Ga7 Hf1 (space group Fm-3m) by DFT-HSE06 => ΔEf -0.1 eV atom⁻¹